Computed values

compound & symmetry & case & functional & formation energy from the elements [eV/atom] & experimental value \\
\hline
Hf2ZrV3Al3 & R-3m & - & r2SCAN meta-GGA & -0.31 & - \\
Na5LiO3 & Cmme & - & DFT (PBE) & -1.26 & - \\
rubidium cobalt trichloride (RbCoCl3) & Pm-3m & - & r2SCAN+U & -1.54 & - \\
magnesium orthosilicate (Mg2SiO4) & P-3m1 & - & r2SCAN meta-GGA & -3.01 & Mg2SiO4 (Pnma): formation enthalpy = -2174 kJ/mol, or -3.2189 eV/atom (298 K) \\
NaLuO2 & R3m & - & HSE06 hybrid DFT & -2.85 & - \\
Ag3Au5S4 & P-1 & - & r2SCAN+rVV10 & -0.09 & - \\
BaLaNiRuO6 & Cm & - & r2SCAN+U & -2.36 & - \\
AcMgTl & P63mc & - & DFT (PBE) & -0.31 & - \\
Ba2InBSe5 & P2/m & - & DFT (PBE) & -1.11 & - \\
Ta3WMoC4 & R3m & no spin & r2SCAN meta-GGA & -0.47 & - \\
Ca2VN3 & Cmc21 & - & DFT (PBE) & -1.15 & - \\
MnPO4 & C2/c & - & r2SCAN+U+rVV10 & -2.28 & - \\